DFT results

compound; space group; system; method; remark; result
CoCl2(10-14) with one added CoCl2 unit; -; added Co atom (originally bonded to 4 Cl) carrying 1 PEt3, 1.49 nm² slab cell; r²SCAN+rVV10; -; "Bader atomic charge of Co 1.02 e; overall QTAIM (Bader) charge of the ligands 0.29 e; distance the Co atom is displaced outwards 0.85 angstrom; minimum bond length of the Co atom to the surface 2.23 angstrom; remaining surface coordination of the Co atom, ligands excluded 3"
Zn4SeS3; P-43m, No. 215; cobalt interstitial defect, ordered alloy; r²SCAN; -; "cobalt Bader net charge at a total defect charge of +2 0.85 e; cobalt Bader net charge at a total defect charge of +1 0.58 e; cobalt Bader net charge at a total defect charge of 0 0.26 e"
(110) CoF2 surface; -; top Co atom (originally bonded to 5 F) carrying 2 acac (the surface has 2 F fewer), 1.25 nm² slab cell; r²SCAN+rVV10; crowded by its periodic images; "Bader atomic charge of Co 1.50 e; overall QTAIM (Bader) charge of the ligands -1.36 e; distance the Co atom is displaced outwards 0.20 angstrom; minimum bond length of the Co atom to the surface 2.03 angstrom; remaining surface coordination of the Co atom, ligands excluded 4"
hexagonal La2O3; P-3m1; interstitial Co; r²SCAN; -; "cobalt Bader net charge at a total defect charge of +3 1.29 e; cobalt Bader net charge at a total defect charge of +2 1.18 e; cobalt Bader net charge at a total defect charge of +1 0.75 e; cobalt Bader net charge at a total defect charge of -1 -0.07 e; cobalt Bader net charge at a total defect charge of -2 -0.09 e"
Zn2SnO4; P4122; Co on Sn's site; r²SCAN; -; "cobalt Bader net charge at a total defect charge of +1 1.72 e; cobalt Bader net charge at a total defect charge of 0 1.67 e; cobalt Bader net charge at a total defect charge of -1 1.49 e"
Ga7AlAs8; F-43m; Co on Ga's site, an ordered alloy, on the 4a site with 4 As neighbours at a mean 2.46 Å; r²SCAN; -; "cobalt Bader net charge at a total defect charge of 0 0.49 e; cobalt Bader net charge at a total defect charge of -1 0.53 e"